Task: estimate the LDA result for ZnCd2Te3 [P3m1, No. 156].
Answer: bulk modulus K 48 GPa